We ran RPBE on atomic H adsorbed on TiN(111), with a full layer of F in the places of the next N (coverage 1.08 per nm²) (remark: an idealized termination; a bond of the surface opens) and found that its shortest bond from adsorbate H to surface Ti is 1.78 Å.